DFT results

HfS2 (P-3m1) with P on 5.56% of the S sites (1.7×10²¹ cm⁻³), layered crystal in bulk form, neutral dopant superlattice, r2SCAN+rVV10 cell parameters of the undoped host, SOC excluded / r²SCAN on r²SCAN+rVV10 geometries (remark: not checked against measurements; its carriers are neither clearly free nor bound; the valence band edge is ill-defined) / computed mean in-gap impurity-band position ⟨EIB⟩ − E_VBM (minority spin): 0.13 eV / computed lower edge of the spin-down (minority) in-gap impurity band relative to EV: -0.17 eV / computed energy from the top of the valence band to the top of the minority-spin impurity band within the bandgap: 0.43 eV / fractional occupancy of the in-gap impurity band in the minority-spin channel: 45 % / P-projected weight of the in-gap impurity band (minority spin): 27 % / weight of the minority-spin in-gap impurity band on the neighbors of P: 16 %
pre-reaction complex for the gas-phase abstraction reaction Pt(CH3)2(CO)2 + NH2 → Pt(CH2)(CH3)(CO)2 + NH3, multiplicity = 2 / r²SCAN-D4//ωB97X-D3(BJ) (remark: not checked against measurements) / H_rel (298 K, separated reactants as zero): 0.0 kJ mol⁻¹
HfO2/Ge(001) stack, Ge atom (bonded to 3 Ge at 2.50 to 2.54 Å; 0.0 Å from the defect's centre; 0.2 Å into the Ge from the interface) at a Ge dangling bond (backed by three Ge) (charge -1; 0.2 Å into the Ge from the interface) in a stack / PBEsol ΔSCF on HSE06 geometries (remark: atoms' shifts narrowly missed their lab check; one small model of the interface; includes a wider rearrangement of the stack) / Ge 2p binding energy minus its mean over interior atoms of the germanium without the defect: -1.01 eV / initial-state term of the Ge 2p XPS chemical shift, measured from the mean peak position within the Ge layer of the defect-free model: -0.98 eV / Ge 2p BE shift due to core-hole screening, relative to the mean line inside the Ge in the absence of the defect: -0.03 eV
pristine copper (100) substrate, intact adsorbed H2O2, coverage = 0.99/nm2 / r²SCAN on r²SCAN+rVV10 geometries (remark: at best metastable, as a reacted form is lower) / adsorbate-modified work function: 4.09 eV